Compound  Space group  System  Theory  Percentage ratio of third-order to harmonic forces under classical thermal sampling  Γ<sub>4ph</sub> as a percentage of Γ<sub>total</sub> for heat-carrying phonons  Coherence contribution to lattice thermal conductivity in percent
CuSi<sub>2</sub>P<sub>3</sub>  No. 44  calculated at 600 K  r2SCAN  23  12  1
ordered Cd<sub>0.25</sub>Zn<sub>0.75</sub>S  No. 215  calculated at 600 K  r2SCAN  29  31  3
Zn<sub>3</sub>Al<sub>2</sub>Te<sub>6</sub>  No. 146  calculated at 600 K  r2SCAN+rVV10  28  16  5
BaCaMnTe<sub>3</sub>  No. 62  calculated at 300 K  r2SCAN+rVV10  22  10  18
LaFeN<sub>2</sub>  No. 152  calculated at 600 K  r2SCAN  22  7  9
ordered BaTe<sub>0.5</sub>S<sub>0.5</sub>  No. 166  calculated at 600 K  r2SCAN+rVV10  28  15  7
hexagonal SrAl<sub>2</sub>O<sub>4</sub>  No. 173  calculated at 300 K  r2SCAN  15  16  50
NiSi<sub>3</sub>P<sub>4</sub>  No. 121  calculated at 600 K  r2SCAN  22  10  1